Relaxed structures from a DFT study of Cu substituting for Si at the coincidence interface of tetragonal MoSi2(110) with N-terminated TiN(111)

They can include metastable forms and reference structures, such as a clean host or a free molecule. Learned potentials proposed many of the starting structures, and made any amorphous part.

A periodic cell (CuMo26N36Si51Ti27), relaxed in r2SCAN with the first 30 atoms held:
141
Lattice="9.0347 0 0 4.4959 7.8367 0 1.022 0.5919 23.6454" pbc="T T T"
Ti 1.481 0.875 19.153
Ti 4.508 0.895 19.246
Ti 7.517 0.874 19.198
Ti 2.994 3.488 19.2
Ti 5.972 3.499 19.177
Ti 9.009 3.476 19.153
Ti 4.486 6.066 19.177
Ti 10.533 6.091 19.246
Ti 7.482 6.087 19.255
N 4.514 2.606 20.216
N 9.011 5.101 20.225
N 6.029 5.245 20.211
N 12.02 5.245 20.216
N 7.388 7.903 20.225
N 10.524 2.616 20.314
N 10.594 7.89 20.313
N 7.52 2.629 20.369
N 13.536 7.84 20.369
Mo 9.047 1.76 21.849
Si 6.799 3.035 22.034
Si 11.227 3.023 22.005
Si 9.047 4.551 21.963
Si 13.53 7.013 22.034
Si 6.929 8.209 21.963
Si 11.17 8.223 22.036
Mo 4.515 1.828 22.251
Mo 6.718 5.645 22.257
Mo 11.346 5.633 22.251
Si 4.536 4.381 22.397
Si 8.975 6.952 22.472
Si 6.915 0.516 0.72
Si 9.104 1.784 0.663
Mo 6.881 3.096 0.746
Mo 4.598 7.04 0.747
Si 2.359 0.528 0.772
Si 4.623 1.796 0.774
Mo 2.344 3.102 0.823
Si 4.636 4.429 0.825
Si 9.153 4.396 0.77
Si 11.38 5.729 0.774
Mo 9.146 7.041 0.819
Si 6.842 5.706 0.864
Mo 3.5 1.138 3.048
Mo 8.016 1.146 3.023
Si 5.774 2.456 3.02
Si 10.272 2.452 3.041
Si 3.464 3.742 3.043
Si 7.995 3.739 3.029
Mo 5.742 5.061 3.046
Mo 10.258 5.069 3.048
Si 12.534 6.386 3.02
Si 5.717 7.674 3.031
Si 8.021 6.381 3.05
Si 10.256 7.676 3.051
Si 2.379 0.495 5.305
Si 6.909 0.497 5.3
Si 4.615 1.787 5.302
Si 9.131 1.783 5.312
Mo 2.362 3.089 5.3
Mo 6.882 3.094 5.295
Si 4.625 4.406 5.31
Si 9.148 4.404 5.299
Si 6.862 5.703 5.3
Si 11.384 5.703 5.297
Mo 4.611 7.019 5.298
Mo 9.131 7.022 5.302
Mo 5.743 5.047 7.54
Mo 10.273 5.032 7.532
Si 8.021 6.364 7.54
Mo 3.495 1.143 7.573
Mo 8.029 1.137 7.582
Si 5.766 2.446 7.575
Si 10.264 2.434 7.614
Si 3.462 3.728 7.584
Si 8.003 3.743 7.578
Si 12.531 6.355 7.577
Si 5.736 7.658 7.585
Si 10.268 7.662 7.564
Mo 9.162 7.005 9.665
Si 2.463 0.372 9.825
Si 4.645 1.763 9.843
Mo 2.356 3.12 9.839
Mo 6.842 3.147 9.808
Si 4.604 4.395 9.764
Si 9.121 4.513 9.79
Si 6.892 5.705 9.768
Si 11.364 5.719 9.815
Mo 4.641 6.943 9.81
Si 6.889 0.462 9.856
Si 9.023 1.73 9.984
Cu 4.359 0.616 11.916
Mo 1.455 0.949 11.985
Mo 9.017 3.449 12.024
Si 6.06 3.517 12.14
Si 3.05 3.567 12.138
Si 4.542 6.145 12.153
N 4.527 2.822 12.946
N 5.869 5.154 13.018
N 12.217 5.175 12.982
N 7.363 2.721 13.117
N 10.732 2.752 13.081
N 13.543 7.681 13.109
N 9.027 5.166 13.159
N 7.444 7.881 13.184
N 10.433 7.876 13.213
Ti 8.989 1.731 14.109
Ti 8.95 6.875 14.137
Ti 11.871 7.049 14.189
Ti 6.008 1.685 14.292
Ti 7.534 4.408 14.338
Ti 10.503 4.405 14.345
Ti 6.06 6.967 14.344
Ti 2.998 1.722 14.378
Ti 4.509 4.373 14.477
N 7.518 0.879 15.439
N 1.472 0.89 15.475
N 4.499 0.886 15.521
N 3 3.504 15.544
N 6.006 3.492 15.54
N 9.017 3.471 15.475
N 4.489 6.113 15.523
N 7.526 6.117 15.531
N 10.506 6.119 15.492
Ti 7.505 2.599 16.7
Ti 10.53 2.624 16.697
Ti 6.027 5.231 16.744
Ti 12.048 5.227 16.749
Ti 9.007 5.275 16.726
Ti 7.533 7.827 16.725
Ti 10.479 7.829 16.711
Ti 13.499 7.846 16.689
Ti 4.498 2.656 16.762
N 2.989 1.744 17.936
N 6.026 1.738 17.943
N 9.007 1.737 17.937
N 7.526 4.35 17.934
N 10.515 4.359 17.933
N 5.991 6.99 17.927
N 12.015 6.994 17.939
N 4.495 4.366 17.98
N 9.012 6.973 17.985

A slab (CuMo26N36Si51Ti27, net moment 1.1 μB), relaxed in r2SCAN with the first 30 atoms held:
141
Lattice="9.0347 0 0 4.4959 7.8367 0 0 0 35.65" pbc="T T F"
Ti 1.481 0.875 12.351
Ti 4.508 0.895 12.445
Ti 7.517 0.874 12.396
Ti 2.994 3.488 12.399
Ti 5.972 3.499 12.375
Ti 9.009 3.476 12.351
Ti 4.486 6.066 12.375
Ti 10.533 6.091 12.445
Ti 7.482 6.087 12.453
N 2.892 0.066 13.424
N 4.514 2.606 13.414
N 9.011 5.101 13.424
N 6.029 5.245 13.409
N 12.02 5.245 13.414
N 6.098 0.053 13.511
N 10.524 2.616 13.512
N 0.005 0.003 13.567
N 7.52 2.629 13.567
Mo 9.047 1.76 15.047
Si 2.433 0.372 15.161
Si 6.674 0.386 15.235
Si 2.192 3.023 15.203
Si 6.799 3.035 15.232
Si 9.047 4.551 15.161
Si 4.495 7.013 15.232
Mo 4.515 1.828 15.449
Mo 11.346 5.633 15.449
Mo 6.718 5.645 15.455
Si 4.536 4.381 15.595
Si 8.975 6.952 15.67
N 2.998 0.001 6.501
N 6.01 0.002 6.505
N 9.02 0.001 6.502
N 4.497 2.613 6.504
N 7.507 2.613 6.502
N 10.519 2.613 6.5
N 5.995 5.226 6.502
N 9.007 5.226 6.501
N 12.018 5.227 6.504
Ti 2.991 1.741 7.241
Ti 6 1.741 7.247
Ti 9.014 1.741 7.234
Ti 4.49 4.354 7.247
Ti 7.501 4.354 7.242
Ti 10.512 4.355 7.242
Ti 5.988 6.966 7.242
Ti 9 6.966 7.247
Ti 12.009 6.965 7.247
N 1.497 0.873 8.787
N 4.506 0.868 8.789
N 7.514 0.873 8.792
N 2.989 3.485 8.782
N 6.004 3.487 8.78
N 9.016 3.49 8.787
N 4.491 6.099 8.78
N 7.51 6.103 8.783
N 10.509 6.103 8.789
Ti 3.012 0.008 9.9
Ti 6.017 0.006 9.921
Ti 9.022 0 9.893
Ti 4.508 2.616 9.909
Ti 7.507 2.615 9.893
Ti 10.534 2.622 9.878
Ti 6.01 5.234 9.898
Ti 9.019 5.235 9.9
Ti 12.026 5.234 9.909
N 2.994 1.748 11.124
N 6.013 1.745 11.138
N 9.014 1.741 11.128
N 7.511 4.358 11.121
N 10.52 4.354 11.124
N 5.997 6.973 11.121
N 12.019 6.974 11.138
N 4.494 4.357 11.15
N 9.01 6.972 11.154
Si 10.127 2.386 17.502
Si 3.377 1.128 17.617
Si 7.934 1.116 17.561
Si 5.643 2.397 17.618
Mo 7.901 3.699 17.583
Si 10.173 4.994 17.617
Si 12.401 6.329 17.617
Mo 5.619 7.639 17.583
Mo 3.364 3.702 17.662
Si 5.653 5.028 17.671
Si 7.863 6.308 17.711
Mo 10.167 7.642 17.654
Si 2.242 0.445 19.872
Si 6.777 0.445 19.892
Mo 4.518 1.746 19.883
Mo 9.034 1.753 19.857
Si 2.258 3.061 19.887
Si 6.788 3.063 19.861
Si 9.014 4.349 19.871
Si 4.484 4.35 19.89
Mo 6.76 5.669 19.886
Mo 11.277 5.674 19.881
Si 4.516 6.99 19.862
Si 9.037 6.987 19.9
Si 3.399 1.107 22.145
Si 7.919 1.106 22.123
Si 10.151 2.398 22.139
Mo 3.383 3.711 22.139
Mo 7.898 3.706 22.124
Si 10.167 5.022 22.139
Si 12.407 6.315 22.145
Mo 5.625 7.633 22.129
Mo 10.151 7.63 22.131
Si 5.636 2.405 22.153
Si 5.636 5.017 22.166
Si 7.877 6.317 22.167
Si 2.259 0.439 24.426
Si 6.782 0.449 24.381
Mo 4.521 1.745 24.389
Mo 9.028 1.758 24.368
Si 2.262 3.059 24.422
Si 6.764 3.098 24.438
Si 8.998 4.356 24.391
Mo 6.785 5.685 24.356
Mo 11.277 5.678 24.389
Si 4.535 6.956 24.425
Si 9.024 6.98 24.41
Si 4.519 4.369 24.523
Si 10.12 5.082 26.533
Si 7.864 1.094 26.616
Si 10.121 2.321 26.605
Si 5.608 2.548 26.631
Si 12.48 6.307 26.617
Mo 10.18 7.623 26.592
Mo 5.625 7.662 26.621
Si 3.521 1.037 26.661
Mo 3.299 3.664 26.66
Mo 7.951 3.686 26.659
Si 7.769 6.282 26.7
Cu 5.04 5.301 28.077
Mo 9.907 3.8 28.619
Si 10.169 6.243 28.632
Mo 2.34 1.715 28.675
Si 7.69 5.013 28.827
Si 6.541 7.004 28.843
Si 3.361 3.96 29.138

A slab (CuMo26N36Si51Ti27), relaxed in r2SCAN with the first 30 atoms held:
141
Lattice="9.0347 0 0 4.4959 7.8367 0 0 0 35.65" pbc="T T F"
Ti 1.481 0.875 12.351
Ti 4.508 0.895 12.445
Ti 7.517 0.874 12.396
Ti 2.994 3.488 12.399
Ti 5.972 3.499 12.375
Ti 9.009 3.476 12.351
Ti 4.486 6.066 12.375
Ti 10.533 6.091 12.445
Ti 7.482 6.087 12.453
N 2.892 0.066 13.424
N 4.514 2.606 13.414
N 9.011 5.101 13.424
N 6.029 5.245 13.409
N 12.02 5.245 13.414
N 6.098 0.053 13.511
N 10.524 2.616 13.512
N 0.005 0.003 13.567
N 7.52 2.629 13.567
Mo 9.047 1.76 15.047
Si 2.433 0.372 15.161
Si 6.674 0.386 15.235
Si 2.192 3.023 15.203
Si 6.799 3.035 15.232
Si 9.047 4.551 15.161
Si 4.495 7.013 15.232
Mo 4.515 1.828 15.449
Mo 11.346 5.633 15.449
Mo 6.718 5.645 15.455
Si 4.536 4.381 15.595
Si 8.975 6.952 15.67
N 2.998 0.001 6.501
N 6.01 0.002 6.505
N 9.02 0.001 6.502
N 4.497 2.613 6.504
N 7.507 2.613 6.502
N 10.519 2.613 6.5
N 5.995 5.226 6.502
N 9.007 5.226 6.501
N 12.018 5.227 6.504
Ti 2.991 1.741 7.241
Ti 6 1.741 7.247
Ti 9.014 1.741 7.234
Ti 4.49 4.354 7.247
Ti 7.501 4.354 7.242
Ti 10.512 4.355 7.242
Ti 5.989 6.966 7.242
Ti 9 6.966 7.247
Ti 12.01 6.965 7.247
N 1.497 0.873 8.787
N 4.506 0.868 8.789
N 7.514 0.873 8.792
N 2.989 3.485 8.783
N 6.004 3.486 8.78
N 9.016 3.49 8.787
N 4.491 6.099 8.78
N 7.51 6.104 8.783
N 10.509 6.103 8.789
Ti 3.012 0.008 9.9
Ti 6.017 0.006 9.921
Ti 9.022 0 9.893
Ti 4.508 2.617 9.909
Ti 7.507 2.615 9.893
Ti 10.534 2.622 9.878
Ti 6.01 5.234 9.899
Ti 9.019 5.235 9.9
Ti 12.027 5.234 9.909
N 2.994 1.748 11.124
N 6.013 1.745 11.139
N 9.014 1.741 11.129
N 7.511 4.358 11.121
N 10.519 4.354 11.124
N 5.997 6.973 11.121
N 12.019 6.974 11.139
N 4.494 4.357 11.151
N 9.01 6.972 11.154
Si 10.126 2.385 17.5
Si 3.378 1.129 17.614
Si 7.934 1.116 17.559
Si 5.643 2.396 17.616
Mo 7.901 3.698 17.588
Si 10.174 4.995 17.615
Si 12.4 6.328 17.616
Mo 5.618 7.639 17.589
Mo 3.366 3.703 17.667
Si 5.654 5.029 17.669
Si 7.862 6.307 17.71
Mo 10.165 7.641 17.658
Si 2.241 0.444 19.868
Si 6.775 0.444 19.889
Mo 4.518 1.745 19.89
Mo 9.034 1.753 19.866
Si 2.258 3.062 19.883
Si 6.79 3.065 19.858
Si 9.014 4.349 19.868
Si 4.484 4.351 19.889
Mo 6.76 5.669 19.892
Mo 11.275 5.676 19.889
Si 4.516 6.991 19.861
Si 9.036 6.987 19.899
Si 3.398 1.107 22.14
Si 7.917 1.105 22.116
Si 5.634 2.403 22.138
Si 10.152 2.4 22.14
Mo 3.382 3.716 22.146
Mo 7.895 3.714 22.134
Si 10.166 5.022 22.143
Si 12.399 6.315 22.142
Mo 5.63 7.625 22.136
Mo 10.147 7.627 22.149
Si 5.643 5.022 22.17
Si 7.875 6.314 22.166
Si 2.263 0.437 24.412
Si 6.772 0.444 24.406
Mo 4.508 1.769 24.386
Mo 9.031 1.754 24.355
Si 2.277 3.074 24.431
Si 6.769 3.066 24.397
Si 9.009 4.361 24.403
Mo 6.761 5.671 24.435
Mo 11.289 5.656 24.414
Si 4.515 6.976 24.395
Si 9.038 6.987 24.416
Si 4.5 4.361 24.476
Si 10.127 2.348 26.517
Mo 7.906 3.698 26.596
Si 10.082 5.12 26.639
Si 12.457 6.35 26.646
Mo 5.635 7.638 26.589
Mo 10.177 7.634 26.557
Si 3.547 1.062 26.662
Si 7.902 1.105 26.657
Si 5.653 2.405 26.651
Mo 3.366 3.695 26.732
Si 7.899 6.346 26.774
Si 5.636 5.006 26.9
Cu 11.28 5.67 28.523
Mo 2.166 1.515 28.597
Mo 9.794 3.565 28.613
Si 6.465 6.797 28.816
Si 7.641 4.861 28.853
Si 3.195 3.672 29.255

A slab (CuMo26N36Si51Ti27), relaxed in r2SCAN with the first 30 atoms held:
141
Lattice="9.0347 0 0 4.4959 7.8367 0 0 0 35.65" pbc="T T F"
Ti 1.481 0.875 12.351
Ti 4.508 0.895 12.445
Ti 7.517 0.874 12.396
Ti 2.994 3.488 12.399
Ti 5.972 3.499 12.375
Ti 9.009 3.476 12.351
Ti 4.486 6.066 12.375
Ti 10.533 6.091 12.445
Ti 7.482 6.087 12.453
N 2.892 0.066 13.424
N 4.514 2.606 13.414
N 9.011 5.101 13.424
N 6.029 5.245 13.409
N 12.02 5.245 13.414
N 6.098 0.053 13.511
N 10.524 2.616 13.512
N 0.005 0.003 13.567
N 7.52 2.629 13.567
Mo 9.047 1.76 15.047
Si 2.433 0.372 15.161
Si 6.674 0.386 15.235
Si 2.192 3.023 15.203
Si 6.799 3.035 15.232
Si 9.047 4.551 15.161
Si 4.495 7.013 15.232
Mo 4.515 1.828 15.449
Mo 11.346 5.633 15.449
Mo 6.718 5.645 15.455
Si 4.536 4.381 15.595
Si 8.975 6.952 15.67
N 2.998 0.001 6.501
N 6.01 0.002 6.505
N 9.02 0.001 6.502
N 4.497 2.613 6.504
N 7.507 2.613 6.502
N 10.519 2.613 6.5
N 5.995 5.226 6.502
N 9.007 5.226 6.501
N 12.018 5.227 6.504
Ti 2.991 1.741 7.242
Ti 6 1.741 7.247
Ti 9.014 1.741 7.234
Ti 4.49 4.354 7.247
Ti 7.501 4.354 7.242
Ti 10.512 4.355 7.242
Ti 5.988 6.966 7.242
Ti 9 6.966 7.247
Ti 12.01 6.965 7.247
N 1.497 0.873 8.787
N 4.506 0.868 8.789
N 7.514 0.873 8.792
N 2.989 3.485 8.782
N 6.004 3.486 8.78
N 9.016 3.49 8.787
N 4.491 6.099 8.78
N 7.51 6.103 8.783
N 10.509 6.103 8.789
Ti 3.012 0.008 9.9
Ti 6.017 0.006 9.921
Ti 9.022 0 9.893
Ti 4.508 2.616 9.909
Ti 7.507 2.615 9.893
Ti 10.533 2.622 9.878
Ti 6.01 5.234 9.898
Ti 9.019 5.235 9.9
Ti 12.026 5.234 9.909
N 2.994 1.748 11.124
N 6.013 1.745 11.138
N 9.014 1.741 11.128
N 7.511 4.358 11.121
N 10.519 4.354 11.124
N 5.997 6.973 11.121
N 12.019 6.974 11.138
N 4.494 4.357 11.15
N 9.01 6.972 11.154
Si 10.126 2.386 17.501
Si 3.377 1.129 17.615
Si 7.933 1.116 17.561
Si 5.643 2.397 17.617
Mo 7.9 3.699 17.584
Si 10.173 4.994 17.615
Si 12.4 6.329 17.617
Mo 5.619 7.639 17.585
Mo 3.364 3.703 17.663
Si 5.654 5.029 17.67
Si 7.863 6.308 17.712
Mo 10.166 7.642 17.655
Si 2.243 0.446 19.869
Si 6.772 0.444 19.895
Mo 4.518 1.746 19.884
Mo 9.034 1.753 19.857
Si 2.257 3.061 19.883
Si 6.788 3.065 19.858
Si 4.485 4.352 19.89
Si 9.014 4.35 19.87
Mo 6.761 5.67 19.89
Mo 11.276 5.677 19.883
Si 4.517 6.99 19.861
Si 9.036 6.988 19.903
Si 7.915 1.105 22.114
Si 5.63 2.401 22.139
Si 10.153 2.4 22.137
Mo 3.379 3.712 22.133
Mo 7.898 3.707 22.124
Si 10.163 5.025 22.145
Si 12.398 6.315 22.135
Mo 5.628 7.635 22.126
Mo 10.143 7.629 22.15
Si 3.397 1.105 22.15
Si 5.642 5.021 22.184
Si 7.881 6.32 22.167
Si 2.278 0.411 24.431
Si 6.782 0.449 24.405
Mo 4.503 1.762 24.394
Mo 9.032 1.756 24.352
Si 2.277 3.075 24.418
Si 6.759 3.063 24.398
Si 8.985 4.374 24.388
Mo 6.735 5.652 24.384
Mo 11.284 5.658 24.396
Si 4.522 6.976 24.372
Si 4.496 4.36 24.473
Si 9.019 6.984 24.505
Si 10.126 2.371 26.499
Si 9.969 5.218 26.544
Si 5.622 2.441 26.642
Mo 7.895 3.675 26.599
Si 12.488 6.319 26.596
Mo 5.617 7.655 26.593
Mo 10.302 7.685 26.594
Si 3.592 0.964 26.675
Si 7.951 1.119 26.675
Mo 3.328 3.724 26.727
Si 5.732 5.071 26.812
Cu 8.001 6.435 27.234
Mo 2.101 1.47 28.529
Mo 9.731 3.704 28.526
Si 11.271 5.687 28.607
Si 7.405 4.759 28.891
Si 6.224 6.744 28.902
Si 3.202 3.586 29.263

A slab (CuMo26N36Si51Ti27), relaxed in r2SCAN with the first 30 atoms held:
141
Lattice="9.0347 0 0 4.4959 7.8367 0 0 0 35.65" pbc="T T F"
Ti 1.481 0.875 12.351
Ti 4.508 0.895 12.445
Ti 7.517 0.874 12.396
Ti 2.994 3.488 12.399
Ti 5.972 3.499 12.375
Ti 9.009 3.476 12.351
Ti 4.486 6.066 12.375
Ti 10.533 6.091 12.445
Ti 7.482 6.087 12.453
N 2.892 0.066 13.424
N 4.514 2.606 13.414
N 9.011 5.101 13.424
N 6.029 5.245 13.409
N 12.02 5.245 13.414
N 6.098 0.053 13.511
N 10.524 2.616 13.512
N 0.005 0.003 13.567
N 7.52 2.629 13.567
Mo 9.047 1.76 15.047
Si 2.433 0.372 15.161
Si 6.674 0.386 15.235
Si 2.192 3.023 15.203
Si 6.799 3.035 15.232
Si 9.047 4.551 15.161
Si 4.495 7.013 15.232
Mo 4.515 1.828 15.449
Mo 11.346 5.633 15.449
Mo 6.718 5.645 15.455
Si 4.536 4.381 15.595
Si 8.975 6.952 15.67
Cu 4.505 0.871 5.496
N 3.014 0.011 6.449
N 5.997 0.012 6.451
N 9.022 0.002 6.491
N 4.499 2.595 6.451
N 7.507 2.613 6.509
N 10.524 2.613 6.507
N 5.997 5.228 6.491
N 9.009 5.231 6.508
N 12.02 5.228 6.493
Ti 4.492 4.353 7.243
Ti 5.993 6.969 7.24
Ti 12.009 6.968 7.244
Ti 9.015 1.736 7.257
Ti 2.95 1.769 7.325
Ti 6.047 1.768 7.333
Ti 7.497 4.359 7.266
Ti 10.52 4.359 7.266
Ti 9.003 6.916 7.331
N 1.502 0.873 8.765
N 4.507 0.868 8.793
N 7.509 0.873 8.768
N 2.993 3.481 8.759
N 6.001 3.483 8.757
N 9.016 3.492 8.782
N 4.491 6.098 8.755
N 7.512 6.107 8.76
N 10.507 6.107 8.765
Ti 3.014 0.008 9.923
Ti 6.014 0.007 9.941
Ti 9.021 0.001 9.901
Ti 4.506 2.616 9.928
Ti 7.516 2.616 9.915
Ti 10.522 2.622 9.903
Ti 6.005 5.235 9.903
Ti 9.018 5.227 9.92
Ti 12.03 5.234 9.912
N 2.994 1.747 11.129
N 6.014 1.745 11.143
N 9.014 1.74 11.13
N 4.494 4.359 11.15
N 7.509 4.36 11.123
N 10.521 4.356 11.126
N 5.995 6.971 11.12
N 12.021 6.972 11.137
N 9.01 6.971 11.157
Si 10.125 2.386 17.498
Si 3.378 1.13 17.614
Si 7.934 1.117 17.555
Si 5.642 2.397 17.615
Mo 7.9 3.699 17.59
Si 10.174 4.995 17.614
Si 12.399 6.329 17.615
Mo 5.618 7.639 17.59
Mo 3.366 3.704 17.669
Si 5.654 5.029 17.669
Si 7.862 6.308 17.709
Mo 10.165 7.642 17.66
Si 2.24 0.445 19.865
Si 6.773 0.445 19.887
Mo 4.517 1.747 19.893
Mo 9.033 1.754 19.867
Si 2.257 3.062 19.882
Si 6.789 3.066 19.856
Si 9.013 4.349 19.868
Si 4.484 4.351 19.889
Mo 6.76 5.67 19.894
Mo 11.275 5.677 19.891
Si 4.517 6.992 19.859
Si 9.036 6.988 19.899
Si 3.397 1.108 22.14
Si 7.914 1.108 22.111
Si 5.63 2.404 22.141
Si 10.151 2.398 22.135
Mo 7.894 3.714 22.136
Si 10.166 5.027 22.141
Si 12.398 6.317 22.133
Mo 5.629 7.63 22.138
Mo 3.379 3.718 22.151
Si 5.642 5.024 22.173
Si 7.872 6.316 22.164
Mo 10.145 7.628 22.153
Si 2.267 0.434 24.42
Si 6.773 0.448 24.413
Mo 9.03 1.748 24.357
Mo 4.508 1.77 24.395
Si 2.292 3.077 24.43
Si 6.765 3.061 24.399
Si 8.998 4.36 24.379
Mo 6.758 5.667 24.438
Mo 11.291 5.658 24.421
Si 4.513 6.977 24.378
Si 9.033 6.997 24.422
Si 4.497 4.362 24.482
Si 10.076 2.375 26.48
Mo 7.894 3.712 26.59
Si 10.046 5.138 26.563
Mo 10.205 7.632 26.573
Mo 5.645 7.669 26.602
Si 3.612 1.103 26.713
Si 7.908 1.116 26.68
Si 5.643 2.444 26.663
Mo 3.302 3.714 26.733
Si 12.477 6.344 26.664
Si 7.885 6.38 26.805
Si 5.645 5.011 26.866
Mo 2.032 1.35 28.465
Mo 9.954 3.628 28.524
Si 11.194 5.747 28.578
Si 7.793 4.883 28.834
Si 6.379 6.667 28.896

A slab (CuMo26N36Si51Ti27), relaxed in r2SCAN with the first 30 atoms held:
141
Lattice="9.0347 0 0 4.4959 7.8367 0 0 0 35.65" pbc="T T F"
Ti 1.481 0.875 12.351
Ti 4.508 0.895 12.445
Ti 7.517 0.874 12.396
Ti 2.994 3.488 12.399
Ti 5.972 3.499 12.375
Ti 9.009 3.476 12.351
Ti 4.486 6.066 12.375
Ti 10.533 6.091 12.445
Ti 7.482 6.087 12.453
N 2.892 0.066 13.424
N 4.514 2.606 13.414
N 9.011 5.101 13.424
N 6.029 5.245 13.409
N 12.02 5.245 13.414
N 6.098 0.053 13.511
N 10.524 2.616 13.512
N 0.005 0.003 13.567
N 7.52 2.629 13.567
Mo 9.047 1.76 15.047
Si 2.433 0.372 15.161
Si 6.674 0.386 15.235
Si 2.192 3.023 15.203
Si 6.799 3.035 15.232
Si 9.047 4.551 15.161
Si 4.495 7.013 15.232
Mo 4.515 1.828 15.449
Mo 11.346 5.633 15.449
Mo 6.718 5.645 15.455
Si 4.536 4.381 15.595
Si 8.975 6.952 15.67
N 2.998 0.001 6.501
N 6.01 0.002 6.505
N 9.02 0.001 6.502
N 4.497 2.613 6.504
N 7.507 2.613 6.502
N 10.519 2.613 6.5
N 5.995 5.226 6.502
N 9.007 5.226 6.501
N 12.018 5.227 6.504
Ti 2.991 1.741 7.242
Ti 6 1.741 7.247
Ti 9.014 1.741 7.234
Ti 4.49 4.354 7.247
Ti 7.501 4.354 7.242
Ti 10.512 4.355 7.242
Ti 5.988 6.966 7.242
Ti 9 6.966 7.247
Ti 12.01 6.965 7.247
N 1.497 0.873 8.787
N 4.506 0.868 8.789
N 7.514 0.873 8.792
N 2.989 3.485 8.782
N 6.004 3.487 8.78
N 9.016 3.49 8.787
N 4.491 6.099 8.78
N 7.51 6.103 8.783
N 10.509 6.103 8.789
Ti 3.012 0.008 9.9
Ti 6.017 0.006 9.921
Ti 9.022 0 9.893
Ti 4.508 2.616 9.909
Ti 7.507 2.615 9.893
Ti 10.534 2.622 9.878
Ti 6.01 5.234 9.898
Ti 9.019 5.235 9.9
Ti 12.027 5.234 9.909
N 2.994 1.748 11.124
N 6.013 1.745 11.138
N 9.014 1.741 11.129
N 7.511 4.358 11.121
N 10.52 4.354 11.124
N 5.997 6.973 11.121
N 12.019 6.974 11.138
N 4.494 4.357 11.15
N 9.01 6.972 11.154
Si 10.126 2.386 17.502
Si 3.377 1.129 17.616
Si 7.934 1.116 17.561
Si 5.643 2.397 17.617
Mo 7.9 3.699 17.584
Si 10.174 4.995 17.616
Si 12.401 6.329 17.617
Mo 5.619 7.639 17.585
Mo 3.364 3.702 17.663
Si 5.653 5.028 17.669
Si 7.864 6.308 17.71
Mo 10.167 7.642 17.654
Si 2.241 0.446 19.87
Si 6.776 0.446 19.893
Mo 4.518 1.746 19.883
Mo 9.034 1.753 19.861
Si 2.255 3.06 19.885
Si 6.789 3.063 19.859
Si 9.016 4.349 19.869
Si 4.483 4.351 19.89
Mo 6.76 5.669 19.886
Mo 11.276 5.677 19.883
Si 4.515 6.992 19.861
Si 9.039 6.99 19.902
Si 3.397 1.108 22.141
Si 7.916 1.105 22.13
Si 5.636 2.401 22.143
Mo 3.381 3.712 22.133
Mo 7.897 3.713 22.125
Si 10.168 5.025 22.142
Si 7.876 6.317 22.147
Si 12.403 6.321 22.145
Mo 5.628 7.629 22.128
Mo 10.148 7.632 22.144
Si 10.152 2.4 22.158
Si 5.641 5.022 22.161
Si 2.257 0.431 24.414
Mo 4.515 1.761 24.391
Mo 9.045 1.763 24.351
Si 6.782 3.057 24.405
Si 4.494 4.361 24.432
Si 8.998 4.368 24.398
Mo 6.752 5.664 24.385
Mo 11.282 5.672 24.398
Si 4.51 6.995 24.423
Si 9.027 6.983 24.401
Si 6.797 0.453 24.458
Si 2.255 3.064 24.453
Si 3.504 1.067 26.616
Si 9.998 2.283 26.609
Si 5.733 2.38 26.615
Mo 7.885 3.801 26.611
Si 10.162 5.066 26.566
Mo 5.718 7.584 26.625
Mo 10.118 7.611 26.61
Mo 3.365 3.733 26.694
Si 5.59 5.009 26.701
Si 7.887 6.328 26.714
Si 12.445 6.41 26.659
Cu 7.88 1.077 26.906
Mo 2.263 1.633 28.594
Mo 9.81 3.729 28.603
Si 9.735 6.28 28.635
Si 7.632 4.928 28.93
Si 6.601 6.973 28.877
Si 3.172 3.904 29.131
